{"compound": "MnF3", "space_group": "Pm-3m, #221", "method": "SevenNet-l3i5 (machine-learned potential)", "lowest zone-center optical phonon frequency (negative if imaginary) [cm^-1]": 151.6}
{"compound": "Ta2NbCN2", "space_group": "Ama2, #40", "method": "PBEsol", "lowest zone-center optical phonon frequency (negative if imaginary) [cm^-1]": 133.2, "λep": 0.322, "electron mean free path at room temperature [nm]": 9.073}
{"compound": "CdAc2O4", "space_group": "I4/mmm, #139", "method": "N12", "lowest zone-center optical phonon frequency (negative if imaginary) [cm^-1]": -128.7}
{"compound": "GaAl5N3P3", "space_group": "P3m1, #156", "method": "PET-OMat-S (machine-learned potential)", "lowest zone-center optical phonon frequency (negative if imaginary) [cm^-1]": 59.99}
{"compound": "Nb4Cu3", "space_group": "P6/mmm, #191", "method": "r2SCAN", "lowest zone-center optical phonon frequency (negative if imaginary) [cm^-1]": 107.2}
{"compound": "MoRu5", "space_group": "P-62m", "method": "PET-OMAD-S (machine-learned potential)", "lowest zone-center optical phonon frequency (negative if imaginary) [cm^-1]": 185.2}
{"compound": "In2SnGeSe4", "space_group": "P2/m, #10", "method": "HSE06", "lowest zone-center optical phonon frequency (negative if imaginary) [cm^-1]": 16.18}
{"compound": "ordered CuIn0.5Ga0.5", "space_group": "P4/mmm, #123", "system": "same cell size and shape as Ir2InGa", "method": "r2SCAN", "lowest zone-center optical phonon frequency (negative if imaginary) [cm^-1]": 74.18}
{"compound": "RbK3Na4S4", "space_group": "I4mm, #107", "system": "shear strain of +5.4% between the [100] and [001] directions", "method": "r2SCAN", "lowest zone-center optical phonon frequency (negative if imaginary) [cm^-1]": 70.99, "relative permittivity εr (electronic contribution, averaged over directions)": 3.265, "mean long-wavelength refractive index": 1.807}
{"compound": "TaPt2", "space_group": "Cmcm, #63", "system": "uniaxial strain ε = +1.5% along [100]", "method": "r2SCAN", "lowest zone-center optical phonon frequency (negative if imaginary) [cm^-1]": 48.76}
{"compound": "MgSnTe2", "space_group": "R-3m", "system": "at 1.5 GPa", "method": "PBEsol", "lowest zone-center optical phonon frequency (negative if imaginary) [cm^-1]": 53.01}
{"compound": "CdSb2", "space_group": "I4122, #98", "method": "LDA", "lowest zone-center optical phonon frequency (negative if imaginary) [cm^-1]": 31.84}